When L12 ScIn₃ is calculated with PBE, the DOS near E_F (about ±0.2 eV) is 0.524 states/eV per atom, the G_H is 21.90 GPa, the Young's modulus E in the Hill approximation is 58.08 GPa, the C11 is 86.76 GPa, the C12 is 40.12 GPa and the C44 is 21.00 GPa.

We ran PBE+D3(BJ) on trigonal TiSn₂S₃Se₃ in P3m1, trigonal (-0.75% biaxial strain in the (0001) plane) and found that its volume is 22.4 A^3/atom.